{"formula": "RhSn2", "sg": "Fddd", "xc": "LDA", "remark": "doubtful: it includes the strain energy of another functional's geometry", "formation energy [eV/atom]": -0.35}
{"formula": "AgCuPS4", "sg": "I-4, #82", "xc": "r2SCAN", "formation energy [eV/atom]": -0.28}